Calculated properties

ZnNa6Se3S (space group P6_3mc) by PET-OMat-S (machine-learned potential) -> formation energy -1.03 eV per atom
rutile VO2, neutral interstitial B atom (B_{i}), 24-atom cell by DFT-PBE -> density of states within about 0.4 eV of the Fermi level 0.379 states/eV per atom, spin polarisation near the Fermi level 82.78 %, net spin moment of the cell 11 μB, largest spin moment on one atom 1.411 μB
Ba2YInTe5 (space group P21), neutral Te-on-In antisite, 36-atom cell by DFT (r2SCAN) -> mean outward shift of the defect site's first shell of neighbours 0.134 Å, largest shift of a host atom 0.216 Å
BiSbSeTe2 (space group P2_1/m), 2D sheet, 2 layers by PBE+D3 -> hole mass (harmonic mean over directions) 0.413 m_e
LiOH, neutral missing Li atom (VLi) in a sheet, 24-atom cell by PBE+D3(BJ) -> ionization energy 5.36 eV
rock-salt CsBr (space group Fm-3m) by PET-OMat-S (machine-learned potential) -> longitudinal speed of sound in a polycrystal 2.247 km/s, transverse speed of sound in a polycrystal 1.217 km/s, elastic Debye temperature 109.3 K; vs experimental value: CsBr (CsCl type, Pm-3m): longitudinal speed of sound 2.491 km/s (single crystal, 286 K, Hill average of single-crystal constants, ultrasonic pulse), transverse speed of sound 1.408 km/s (single crystal, 298 K, Hill average of single-crystal constants, ultrasonic pulse); CsBr (Pm-3m): Debye temperature 145 K (single crystal)
tetragonal SnO, 2D sheet, 1 layer by DFT (LDA) -> electron affinity 2.74 eV; vs experimental value: SnO (P4/nmm): electron affinity 3.8 eV (printed film about 4 nm thick, UPS)
Pb2TeS (space group P4/mmm), (110) surface, 6.3 Å film by DFT (LDA) (remark: doubtful: it includes the strain energy of another functional's geometry) -> surface energy 0.20 J/m²
AlBN2 (space group Pmc2_1), (010) face, 15.0 Å film by PW91 (remark: doubtful: it includes the strain energy of another functional's geometry) -> surface energy 2.74 J/m²
MgSiTe3 (space group R3m), sheet, 1 layer by rev-vdW-DF2 (remark: doubtful: it includes the strain energy of another functional's geometry) -> formation energy -0.14 eV per atom
AlScY2O6 (space group R3) by DFT-PBEsol -> bulk modulus 170 GPa
BiS2 (space group C2/m), (001) face, 13.2 Å film by DFT-PBE -> surface energy 0.09 J/m²
ordered Ge0.25Si0.75 (space group C2/m), (100) face, 19.0 Å film, hydrogen-capped by HSE06@PBE -> electron affinity 3.59 eV
KFeCl4 (space group P21/c) by DFT-PBEsol -> formation energy -1.22 eV per atom
Bi2O3 (space group R-3c) by MACE-MPA-0 (machine-learned potential) -> formation energy -1.37 eV per atom; vs experimental value: Bi2O3 (monoclinic, P21/c): formation enthalpy -574 kJ/mol (298 K)
WSiC2 (space group P3m1), (11-20) face, 9.3 Å film by PET-OMAD-S (machine-learned potential) -> surface energy 2.10 J/m²